Computed values

Task: estimate the r²SCAN result for V substituting for Cd in CdAs2 (space group I4122) (1 in 16).
Answer: a 8.053 Å, unit cell dimension c 4.676 Å, mean dopant–neighbour distance over the 4 closest atoms 2.631 Å and ΔV/V (per-atom volumes) -0.646 %

Q: What does rVV10 give for an I_S center (site 4 of 4) in V2TaMoS8 (space group P-6m2) (substituted fraction x = 1/24)?
A: The a is 3.265 Å, the unit cell dimension c is 24.78 Å, the mean dopant–neighbour distance over the 3 closest atoms is 2.870 Å and the ΔV/V (per-atom volumes) is 2.092 %.

Task: estimate the r²SCAN result for an Ir_Co center in NbCoAl5 (space group P4/mmm) (substituted fraction x = 1/4).
Answer: a 4.073 Å, unit cell dimension c 6.526 Å, mean dopant–neighbour distance over the 8 closest atoms 2.480 Å and ΔV/V (per-atom volumes) 1.790 %

Q: What does r²SCAN give for a P_Te center in AgBiTe2 (silver bismuth ditelluride) (space group R-3m) (substituted fraction x = 1/14)?
A: The a is 4.369 Å, the unit cell dimension c is 21.05 Å, the mean dopant–neighbour distance over the 6 closest atoms is 2.778 Å and the ΔV/V (per-atom volumes) is -2.080 %.

Task: estimate the r²SCAN result for HMgOF (space group Pmn2_1).
Answer: a 3.047 Å, unit-cell parameter b 4.997 Å, unit cell dimension c 4.531 Å, D_calc 2.903 g/cc, ⟨dNN⟩ 1.445 Å and mean Mg–neighbor distance (6 nearest neighbors) 2.054 Å
Experiment gives HMgOF (phase not stated) a density of 2.743 g/cm³ (X-ray density, X-ray cell volume).

Q: What does r²SCAN give for a Cd_Zr center in ZrTe (zirconium monotelluride) (space group P-6m2) (substituted fraction x = 1/18)?
A: The a is 3.815 Å, the unit cell dimension c is 3.890 Å, the mean dopant–neighbour distance over the 6 closest atoms is 3.004 Å and the ΔV/V (per-atom volumes) is 1.065 %.

Q: What does PBEsol give for MnCo4Ga5 (space group P4/mmm)?
A: The a is 2.798 Å, the unit cell dimension c is 14.96 Å, the D_calc is 9.066 g/cc, the ⟨dNN⟩ is 2.466 Å and the separation of the closest pair of atoms is 2.448 Å.

Task: estimate the r²SCAN result for K2AgCoH6 (space group P-3m1).
Answer: a 5.611 Å and unit cell dimension c 5.073 Å